compound & case & method & remark & isotropic ¹¹B hyperfine coupling constant [MHz] & dipolar hyperfine coupling T of ¹¹B (A∥ = a$_{iso}$ + 2T) [MHz] \\
\hline
hexagonal BN & missing nitrogen atom (VN), at the measured lattice, charge 0, spin 1/2, about Cs symmetry, nucleus: B with 2 N at 1.44 Å, with the most spin & hybrid DFT (HSE06) & in a test radical the isotropic part was over 25% off the all-electron value & 271 & 20.2 \\